According to r2SCAN meta-GGA, a Cs_{Ba} center in monoclinic BaO₃Ti (space group P2₁/m, no. 11) (1/6 substitution) has an energy of substitution of 5.0 eV.
According to HSE06 hybrid DFT, a vanadium-on-Sn substitution in wurtzite-stannite Cu₂S₄SnZn (1/4 substitution) has a calculated largest gap near E_F of 1.207 eV, a calculated energy gap between occupied and unoccupied states of 1.207 eV, a total spin moment per cell of 1 Bohr magnetons and a maximum local spin moment of 1.137 Bohr magnetons.
At the GAM level, a 2D sheet of trigonal AsGaSiTe (space group P3m1, no. 156) (layer number N = 1) (remark: doubtful) shows an electron affinity χ of 4.0 eV.
At the PBEsol+DMFT level, tetragonal Cu₄NiRh (space group P4/mmm, no. 123) shows a maximum PM-phase persistent d-shell moment of 0.236 Bohr magnetons, a largest equal-time local magnetic moment of any d shell of 1.182 Bohr magnetons and a mass enhancement factor of 1.396.